First-principles data

Formula & Space group & System & Functional & Remark & Average DOS within approximately ±0.4 eV of the Fermi level [states/eV per atom] \\
\hline
rock-salt HfC & Fm-3m & O substituting for C, 1 in 16 & LDA & - & 0.172 \\
lacunar spinel GaTa₄Se₈ & - & neutral Ga antisite on the Se site (3-fold site), calculated in a cell of 26 atoms & PBE & - & 0.342 \\
RuCuAl₄ & P4/mmm, No. 123 & Zn replacing Al, 12.5% Zn substitution & PBEsol & - & 0.356 \\
CdSn₂Te₃ & P3̄m1, No. 164 & - & r2SCAN & doubtful & 0.168 \\